Calculated properties

Pb4Se2SnTe3 (space group R-3m), (0001) biaxial strain, ε = +2.25%
functional: CHGNet 0.3.0 (machine-learned potential)
total energy per atom referenced to zero strain: 1.902 meV atom⁻¹
average in-plane stress (tensile positive): 0.438 GPa

AlPd2 (space group C2/m)
functional: r2SCAN
density of states within about 0.2 eV of the Fermi energy: 0.263 states/eV per atom
VRH shear modulus G: 55.67 GPa
VRH Young's modulus: 150.9 GPa
polycrystalline Poisson's ratio ν (Hill average): 0.356
polycrystalline longitudinal sound velocity: 5.199 km s⁻¹
isotropic aggregate V_S: 2.461 km s⁻¹

C2Nb2Ta (space group C2/c)
functional: PBEsol
lowest q = 0 optical phonon frequency ν_opt (minus sign if imaginary): 146.3 cm^-1

Sr2P2O2Se3 (space group C2/m)
functional: HSE06
calculated direct band gap: 1.534 eV

Al3O14Si2TaZn3 (space group P321)
functional: PBEsol
effective mass of electrons: 0.42 m₀

BeCu2F4 (space group I-42m)
functional: PBEsol
median of the energy distribution of optical transitions: 5.304 eV

HKP (space group P1), uniaxial strain ∥ [100]: -3%
functional: PBEsol
harmonic mean of the directional hole effective masses: 1.294 m₀
total energy per atom referenced to zero strain: 1.384 meV atom⁻¹
σ_uniaxial (tensile > 0): -0.213 GPa

CuPt12Re3 (space group P4/mmm)
functional: r2SCAN+rVV10
remark: doubtful: it includes the strain energy of another functional's geometry
ΔE_f: 0.0 eV/atom